DFT results

gas-phase reaction Cr(C2H4)(CO)5 → Cr(CO)5 + C2H4 by a collision-limit estimate on PBE0-D3(BJ) (remark: not checked against measurements) -> upper limit of log10 k∞ (k∞ in s⁻¹) at 200 °C 5.7, upper limit of log10 k∞ (k∞ in s⁻¹) at 300 °C 7.9, upper limit of log10 k∞ (k∞ in s⁻¹) at 400 °C 9.4
polar orthorhombic (Pca21) HfO2 with Sc on 6.25% of the cation sites and Nb on 6.25% of the cation sites, stress-free, one quasi-random Hf28Sc2Nb2O64 cell, uniform polarization reversal through the tetragonal structure by DFT (LDA) (remark: not checked against measurements) -> energy barrier for polarization reversal 75.7 meV per formula unit, energy difference between the reversed and initial states at fixed dopant positions -0.8 meV per formula unit, P_s along c (ΔP/2) 57.6 μC/cm²
Σ3 (33-2)/(-1 -1 14) [1-10] asymmetric tilt GB in bcc W by RPBE (remark: the same calculation in r2SCAN missed its lab check) -> grain boundary energy per unit area 1.470 J/m2
ordered In0.125Al0.875N (Cm), cobalt interstitial defect, ordered alloy by DD-RSH-CAM (remark: a lower state may be missing; a further charge may be stable; this method missed its lab check) -> q_max (stable charge states) 2 e, lowest thermodynamically stable charge state 0.00 e
zinc-blende GeSi (F-43m), W on Ge's site, ordered model, neutral, 2 unpaired electrons, 1e20 defects/cm³ by PBEsol (partly with r²SCAN force constants) + T-matrix and Boltzmann transport (remark: the same calculation in r2SCAN missed its lab check; leaves out scattering by the defect's spin or reorientation; from a small supercell, whose images affect the defect strongly; the real, disordered material conducts heat much less well) -> avg. phonon-defect scattering rate (ΔM only, f = 0.5 THz) 0.030 ns⁻¹, avg. phonon-defect scattering rate (ΔM only, f = 1 THz) 0.67 ns⁻¹, avg. phonon-defect scattering rate (ΔM only, f = 1.5 THz) 7.6 ns⁻¹, avg. phonon-defect scattering rate (ΔM only, f = 2 THz) 110 ns⁻¹, avg. phonon-defect scattering rate (ΔM only, f = 3 THz) 32 ns⁻¹, avg. phonon-defect scattering rate (ΔM only, f = 4 THz) 31 ns⁻¹
Mn–Ru pair (neutral atoms, isolated), pair energy minus the sum of the isolated-atom energies, lowest state found by scalar-relativistic PBE0 (remark: not checked against measurements) -> interaction energy ΔE_int at 0.6 Å 984.9 eV, interaction energy ΔE_int at 0.7 Å 532.1 eV, interaction energy ΔE_int at 0.8 Å 296.7 eV, interaction energy ΔE_int at 0.9 Å 171.5 eV, interaction energy ΔE_int at 1 Å 100.8 eV, interaction energy ΔE_int at 1.1 Å 59.18 eV
TiSi2 (Fddd), C bound to the Ti vacancy, C coordinated by 4 Si by DFT (r2SCAN) (remark: not checked against measurements) -> interstitial C–vacancy binding energy without zero-point correction (positive = attractive) 0.62 eV, E_b of interstitial C to the vacancy (with ZPE, E_b > 0 for attraction) 0.61 eV
dissociative ionization of gas-phase CH2=CHCN by electron impact to give H⁺ + CH2CCN + 2e⁻, parent molecule: acrylonitrile by B2GP-PLYP-D3(BJ)//ωB97X-D3(BJ) (remark: this method's mean absolute error is over its lab check's limit; spin-contaminated) -> thermochemical reaction threshold ΔE(0 K) 18.10 eV
t-HfO2, niobium-on-hafnium substitution by r²SCAN with HSE06 band edges (remark: this method missed its lab check) -> q_max (stable charge states) 1 e, lowest thermodynamically stable charge state -1 e
an isolated pair of neutral Cl and W atoms, lowest electronic state found, the interaction energy over the bare nuclei's repulsion by scalar-relativistic r²SCAN (remark: not checked against measurements) -> φ(r = 0.7 Å) 0.0214, φ(r = 0.8 Å) 0.0150, φ(r = 0.9 Å) 0.0104
Cu (Fm-3m), step along [011] on the (100) surface, unreconstructed, one layer high, from the vicinal (3 -1 1) surface with terraces 3.8 Å wide, for the Cu atom with 7 neighbours within 3.03 Å by DFT-PBEsol -> displacement u_⊥ from the bulk lattice site (normal to the vicinal plane, positive outwards) -0.11 Å, average change from bulk in the lengths of bonds to neighboring atoms -2.0 %, occupied d-band center relative to the Fermi level -2.40 eV
beta-Ga2O3 (C2/m), oxygen self-interstitial neighboring the oxygen self-interstitial, most favourable atomic arrangement for each defect charge by hybrid DFT (HSE06) (remark: not checked against measurements) -> Ω_rel at q = 0 18.2 Å3, rate of change of formation energy with (001) in-plane biaxial tensile strain at charge 0 -51 meV/%, strain coefficient of the formation energy for uniaxial stress along [100], tension positive, charge state q = 0 48 meV/%
wurtzite AlN, aluminum vacancy defect neighboring a nitrogen vacancy defect, most favourable atomic arrangement for each defect charge by DD-r²SCAN (remark: not checked against measurements) -> relaxation volume of the defect with charge -1, electron chemical potential at the VBM 4.3 Å3, relaxation volume (charge state -1, electron reservoir at the CBM) -2.7 Å3, formation energy shift per percent of tensile biaxial (001) strain, q = -1, at E_F = E_V -235 meV/%, dE_f/dε for uniaxial stress ∥ [100] (ε > 0 in tension, q = -1, E_F = E_VBM, min. over orientations) -85 meV/%, maximum strain derivative of the defect formation energy over orientations, uniaxial tension along [100], charge state -1, Fermi level at the VBM -81 meV/%
a 5-atom Mo cluster on α-cristobalite SiO2(101) with 4.9 Si-H per nm², lowest form found, unreacted with the surface by rev-vdW-DF2 (remark: the same calculation in r2SCAN+rVV10 missed its lab check; rests on an intact structure that is metastable against reacting with the surface) -> energy gain per atom on clustering of isolated adatoms (positive if clustering is favorable) 3.40 eV, energy required to detach a single atom from the cluster onto the bare surface as an isolated adatom 4.84 eV, energy per atom relative to the bulk metal 3.15 eV, binding energy per atom relative to free atoms (positive = bound) 3.61 eV
the gas-phase ion-pair formation e⁻ + CH3CHFCH3 → iPr⁺ + F⁻ + e⁻, parent molecule: 2-fluoropropane by r²SCAN-D4//ωB97X-D3(BJ) (remark: not checked against measurements) -> thermochemical reaction threshold ΔE(0 K) 8.84 eV
CuAl2 (I4/mcm), freestanding 1.84 nm (110) film, 17 atomic layers, Al termination on both faces, as-cut d_12 = 1.35 Å to the subsurface Al layer, ordered O overlayer on the top face, coverage 4.9 atoms nm⁻² by DFT (r2SCAN) -> vertical distance of oxygen above the slab's uppermost atom -0.020 Å, closest contact distance from adsorbed oxygen to any aluminum atom 1.79 Å